We ran PET-OMAD-S (machine-learned potential) on Pd7Ga3 (space group C2/m) (-3% biaxial strain in the (001) plane, other dimensions held) and found that its energy relative to the unstrained cell is 34.96 meV/atom and its mean in-plane stress, positive in tension is -14.22 GPa.
We ran GGA-PBEsol on Na3LiNb4O12 (space group #5) (+0.75% biaxial strain in the (001) plane) and found that its energy relative to the unstrained cell is 1.138 meV/atom and its mean in-plane stress, positive in tension is 1.806 GPa.
When alpha2-trititanium aluminide (+2.4% shear strain between [0001] and [1-100]) is calculated with r²SCAN, the energy relative to the unstrained cell is 2.035 meV/atom and the shear stress is 1.648 GPa.
When C15 Au2Pb (+1.6% biaxial strain in the (001) plane) is calculated with EAM (force field), the energy relative to the unstrained cell is 2.935 meV/atom and the mean in-plane stress, positive in tension is 1.369 GPa.
When monoclinic cobalt diantimonide (space group #14) (-0.5% uniaxial strain along [100]) is calculated with PET-MAD-S 1.6 (machine-learned potential), the energy relative to the unstrained cell is 0.262 meV/atom and the uniaxial stress, positive in tension is -0.837 GPa.
When β-quartz silicon(IV) oxide (+0.5% uniaxial strain along [0001]) is calculated with non-SCC DFTB (tight binding), the energy relative to the unstrained cell is 0.099 meV/atom and the uniaxial stress, positive in tension is 0.491 GPa.
We ran PET-OMat-S (machine-learned potential) on lanthanum yttriate (space group #156) (-3.6% biaxial strain in the (0001) plane) and found that its energy relative to the unstrained cell is 32.47 meV/atom and its mean in-plane stress, positive in tension is -9.877 GPa.
We ran GGA-PBE on Ta2NbVO10 (space group #6) (-1.5% uniaxial strain along [001]) and found that its energy relative to the unstrained cell is 1.986 meV/atom and its uniaxial stress, positive in tension is -2.991 GPa.